At the PET-OMAD-S (machine-learned potential) level, InNbPt2 [P4/mmm] shows a bulk modulus B of 172 GPa. At the DFT-HSE06 level, Ta4CoRh [F-43m] (remark: not the ground state; doubtful) shows a bulk modulus B of 180 GPa. According to DFT-r2SCAN, Ti3PbO [Pm-3m] has a bulk modulus B of 118 GPa. At the DFT-PBEsol level, RbLiPtF6 [P-31c] shows a bulk modulus B of 26 GPa. At the MACE-MPA-0 (machine-learned potential) level, Ta3Nb2Ni [Cmmm] shows a bulk modulus B of 198 GPa. According to DFT-r2SCAN, W3Ir [Pm-3n] has a bulk modulus B of 337 GPa. At the DFT-PBEsol level, MgAu5Zn2 [I4/mmm] (on the lattice of MgAu5Ag2) shows a bulk modulus B of 109 GPa. According to DFT-PBEsol, Ru7Ni [Fm-3m] has a bulk modulus B of 329 GPa.